Q: What does HSE06 on r²SCAN geometries give for a Ga atom (bonded to 4 O; 3.93 Å from the defect) at an O vacancy holding one H (charge -1; as H on metal; the missing O was bonded to 2 Ga and 2 Zn; nearest metals Zn at 2.0 Å, Ga at 2.0 Å, Zn at 2.0 Å, Ga at 2.4 Å and Zn at 3.3 Å) in am-InGaZnO4 (remark: such values missed their lab check; a learned potential made the glass; metals trap two of the electrons, and in HSE06 such forms are almost never as stable as charge +1; the sign means little, as η is near 1)?
A: The ⁷¹Ga C_Q is 14.4 MHz.